Calculations on a Mo_i center in zircon (ZrSiO4) with r²SCAN yield a nearest-neighbour distance dNN of Mo (neighbour: O), charge -2 of 2.14 Å.

Calculations on a Mo_i center in inverse spinel Zn2SnO4 [P4_122, #91] with r²SCAN (remark: the guest may have taken a host atom's site) yield a nearest-neighbour distance dNN of Mo (neighbour: O), charge +4 of 1.96 Å and a nearest-neighbour distance dNN of Mo (neighbour: O), charge +3 of 2.06 Å.